First-principles data

[r²SCAN] N₆W₅ (P6₃/mcm): vibrational free energy at 50 K = 77 meV atom⁻¹, vibrational free energy at 100 K = 76 meV atom⁻¹, vibrational free energy at 200 K = 69 meV atom⁻¹, vibrational free energy at 298 K = 55 meV atom⁻¹, vibrational free energy at 600 K = -20 meV atom⁻¹, vibrational free energy at 1000 K = -173 meV atom⁻¹